{"formula": "UCrO4", "sg": "P21/c", "case": "(001) surface, 10.7 Å film", "xc": "PBEsol", "nearest-neighbor distance averaged over all atoms [Å]": 1.955, "film thickness t from the outermost nuclear positions [Å]": 9.285, "smallest interatomic separation [Å]": 1.851}
{"formula": "CaAlSi", "sg": "I41md", "case": "(100) surface, 8.4 Å film", "xc": "PBEsol", "nearest-neighbor distance averaged over all atoms [Å]": 2.651, "film thickness t from the outermost nuclear positions [Å]": 6.920, "smallest interatomic separation [Å]": 2.409}
{"formula": "BaTeSe2", "sg": "#15", "case": "(001) facet, thickness t = 14.4 Å", "xc": "PBEsol", "nearest-neighbor distance averaged over all atoms [Å]": 2.740, "film thickness t from the outermost nuclear positions [Å]": 13.77, "smallest interatomic separation [Å]": 2.539}
{"formula": "ScPt5Zn4", "sg": "P4/mmm", "case": "(110) surface, 4.1 Å film", "xc": "r2SCAN", "nearest-neighbor distance averaged over all atoms [Å]": 2.667, "film thickness t from the outermost nuclear positions [Å]": 2.442, "smallest interatomic separation [Å]": 2.631}
{"formula": "intermetallic AuAgIn", "sg": "#107", "case": "(110) facet, thickness t = 15.2 Å", "xc": "r2SCAN", "nearest-neighbor distance averaged over all atoms [Å]": 2.899, "film thickness t from the outermost nuclear positions [Å]": 13.13, "smallest interatomic separation [Å]": 2.875}
{"formula": "Zr3CAs", "sg": "Cmcm", "case": "(110) surface, 6.6 Å film", "xc": "r2SCAN", "nearest-neighbor distance averaged over all atoms [Å]": 2.291, "film thickness t from the outermost nuclear positions [Å]": 5.559, "smallest interatomic separation [Å]": 2.090}
{"formula": "Ti3Se2", "sg": "I4/mmm", "case": "sheet, 1 layer", "xc": "r²SCAN+D3(BJ)", "nearest-neighbor distance averaged over all atoms [Å]": 2.598, "thickness d from the bottommost to the topmost atom [Å]": 5.292, "length of lattice vector a [Å]": 3.351}
{"formula": "SbS2", "sg": "#12", "case": "2D slab, 2-layer-thick film", "xc": "HSE06+D3", "nearest-neighbor distance averaged over all atoms [Å]": 2.307, "thickness d from the bottommost to the topmost atom [Å]": 8.031, "average interlayer spacing [Å]": 5.165}